Computed values

When wurtzite ZnS [P6_3mc] (under biaxial strain of -0.8% in the (0001) plane) is calculated with GGA-PBEsol, the strain component in the direction normal to (0001) is 0.502 %.